ScIn2YN4 (C2/m) | PET-OMat-S (machine-learned potential) | shear modulus (VRH average) 82.38 GPa | Young's modulus (Voigt–Reuss–Hill average) 210.9 GPa | ν (Hill average) 0.280 | polycrystalline P-wave velocity 6.363 km/s | polycrystalline shear wave velocity 3.518 km/s | Debye temperature derived from elastic moduli 495.2 K
tetragonal B₄CO₄ (I4̄, No. 82) | SevenNet-l3i5+D3(BJ) (machine-learned potential) | shear modulus (VRH average) 201.6 GPa | Young's modulus (Voigt–Reuss–Hill average) 477.1 GPa | elastic tensor component C11 458.3 GPa | elastic tensor component C12 150.5 GPa | elastic tensor component C13 150.3 GPa | elastic tensor component C33 439.8 GPa